DFT results

hexagonal vanadium(III) nitride (P6̄m2, hexagonal), vacancy-assisted Sn migration, on V's site, paired with a vacancy of V, rich limits set by the pure elements or spontaneous vacancies, ignoring other compounds by DFT-r2SCAN (remark: this method missed its lab check; a structure wasn't relaxed in its final electronic state; diffusion in real samples may be far faster) → V-rich activation energy for diffusion via equilibrium vacancies 6.55 eV, N-rich activation energy for diffusion via equilibrium vacancies 3.84 eV